Simulation summary

## Ba2PrPaS6 [P21/c]
r2SCAN+rVV10 shifted to the HSE06 gap results
remark: 4f levels left out
onset of direct absorption at 1 per μm: 3.21 eV
calculated onset above band gap: 0.06 eV
onset of direct absorption at 10 per μm: 3.35 eV
direct absorption at 589 nm: 0.00 per μm
efficiency of an ideal solar cell 0.5 μm thick by direct absorption: 2.8 %

## ZrGeF6 [No. 13]
r2SCAN+rVV10 shifted to the HSE06 gap results
onset of direct absorption at 1 per μm: 5.94 eV
calculated onset above band gap: 0.13 eV
onset of direct absorption at 10 per μm: 6.15 eV
direct absorption at 589 nm: 0.00 per μm
efficiency of an ideal solar cell 0.5 μm thick by direct absorption: 0.0 %